Simulation summary

compound & space group & functional & heat of formation [eV atom⁻¹] \\
\hline
monoclinic ordered MoSi$_{0.5}$Ge$_{1.5}$ & Cm & DFT (PBEsol) & -0.32 \\